monoclinic HfO2, (Zr_Hf–Sc_Hf) defect complex, charge 0, spin 1/2, about C1 symmetry, nucleus: Sc with 7 O at 2.06 to 2.33 Å, part of the defect, 2.19 Å from the atom with the most spin by hybrid DFT (HSE06) -> net spin on the atom (in its Voronoi cell) -0.009 electrons, net s spin on the atom (in its PAW sphere) -0.001 electrons, net p spin on the atom (in its PAW sphere) -0.002 electrons, net d spin on the atom (in its PAW sphere) -0.009 electrons
4H-SiC, (Sc_Si–Mg_Si) defect complex, 4H polytype, charge +1, spin 2, on the hexagonal site of Si and the quasi-cubic site of Si, about Cs symmetry, nucleus: Sc with 5 C at 2.09 to 2.87 Å, part of the defect, 2.16 Å from the atom with the most spin by r2SCAN on HSE06 geometries (remark: the ground state is unsure) -> net spin on the atom (in its Voronoi cell) 0.137 electrons
Si, point defect Ti_i, charge 0, spin 1, about C3v symmetry, nucleus: Si with 4 Si at 2.34 to 2.35 Å, 4.52 Å from the atom with the most spin, mean of 6 alike by hybrid DFT (HSE06) (remark: the ground state is unsure) -> net spin on the atom (in its Voronoi cell) 0.003 electrons, net s spin on the atom (in its PAW sphere) 0.001 electrons
α-quartz SiO2, (P_Si–Hf_Si) defect complex, charge 0, spin 1/2, about C1 symmetry, nucleus: P with 4 O at 1.58 to 1.73 Å, part of the defect and with the most spin by r2SCAN on HSE06 geometries (remark: this charge is never the stable one) -> net spin on the atom (in its Voronoi cell) 0.550 electrons
HfZrO4 [Pc], (W_Hf–Al_Zr) defect complex, polar orthorhombic phase, Hf and Zr in alternate (001) planes, charge -2, spin 3/2, about C1 symmetry, nucleus: Zr with 7 O at 2.02 to 2.41 Å, 3.06 Å from the atom with the most spin by DD-PBE0 on HSE06 geometries -> net spin on the atom (in its Voronoi cell) 0.076 electrons